Simulation summary

Sc3Ga5O12 (space group Ia-3d, #230); r2SCAN meta-GGA; V/N 10.7 Å³/atom
Th2Al3Si (space group P6/mmm); r2SCAN meta-GGA; calculated density 7.04 g/cm^3; formation energy ΔE_cp relative to the most competing phases -3 meV atom⁻¹; E_coh 5.11 eV atom⁻¹; N(E_F) 0.59 per eV per atom
Sc3C (space group R-3m, #166), (0001)-oriented surface; r2SCAN+rVV10; surface formation energy 1.05 J m⁻²
CuSi15B8P8 (space group C2, #5), (11-2)-oriented surface; r2SCAN meta-GGA; surface formation energy 1.50 J m⁻²
Mg3Bi4Sb2 (space group P-1, #2), (010)-oriented surface; r2SCAN+rVV10; surface formation energy 0.49 J m⁻²
Pb16O15Se (space group Cm, #8); r2SCAN+rVV10; total magnetic moment per atom 0.00 Bohr magnetons per atom
Nd5Si3C (space group P63/mcm); r2SCAN meta-GGA (remark: 4f moments left out); total magnetic moment per atom 0.00 Bohr magnetons per atom
Ba3Sn2O7 (space group I4/mmm, #139), start: r²SCAN; G0W0@r2SCAN; minimum direct band gap E_g (G0W0 on r2SCAN) 4.39 eV; E_g,dir − E_g (G0W0 on r2SCAN) 0.33 eV
Ni5IrIn3Pb3 (space group Pmm2, #25), (100)-oriented surface; the study of adsorption in BEEF-vdW (on RPBE's structures); standard deviation of the hydrogen adsorption energy over the BEEF-vdW ensemble 0.09 eV; standard deviation of the sulfur adsorption energy over the BEEF-vdW ensemble 0.20 eV; σ_BEEF-vdW(ΔE_ads(H) − ΔE_ads(S)) 0.13 eV
arupite (Ni3(PO4)2·8H2O), (010)-oriented surface; r2SCAN+U+rVV10; surface formation energy 0.34 J m⁻²
NiSO4 (nickelous sulfate) (space group Cmcm, #63); r2SCAN+U+rVV10; calculated density 4.07 g/cm^3; formation energy ΔE_cp relative to the most competing phases -118 meV atom⁻¹; vs experiment: density = 4.01 g/cm³ (orthorhombic, 298 K)
orthorhombic sodium metatantalate (space group Pnma, #62); r2SCAN meta-GGA; ε_STH − ε_VBM 1.79 eV; STH binding energy 0.597 eV
SrInBi2 (space group P4/nmm, #129); r2SCAN+rVV10; E_form -0.48 eV atom⁻¹
Co8Pt (space group Cmcm, #63), (001)-oriented surface; r2SCAN+rVV10; surface formation energy 2.46 J m⁻²
KLuZnTe3 (space group Cmcm); HSE06 hybrid DFT; computed E_gap 2.06 eV
Sc2TeSe2 (space group Immm, #71); HSE06 hybrid DFT; E_form -1.74 eV atom⁻¹
U2Co3Si (space group P63/mmc); r2SCAN meta-GGA; total magnetic moment per atom 0.00 Bohr magnetons per atom
Ti3GaC (space group Pm-3m, #221); r2SCAN meta-GGA; V/N 14.3 Å³/atom
MnNi12Sb3 (space group P4/mmm, #123); r2SCAN meta-GGA (remark: the magnetic order is undecided); total magnetic moment per atom 0.41 Bohr magnetons per atom
PbAc4Se3 (space group I4/mmm, #139); r2SCAN+rVV10 (remark: 91% if the elements aren't told apart); area fraction of the dominant facet family in the Wulff shape 63 %
Cu72TlSi23 (space group P-6m2), no spin; r2SCAN meta-GGA; V/N 11.8 Å³/atom
YHfSn (space group P4/nmm, #129); r2SCAN meta-GGA; computed E_gap 0.00 eV
AgIn16Ge16Te47 (space group P1, #1); r2SCAN+rVV10; V/N 31.6 Å³/atom
DySbTe3 (space group R3m, #160), V_Te^{×} defect; r2SCAN+rVV10 (remark: 4f moments left out); vacancy-induced change in total magnetic moment 0.00 μB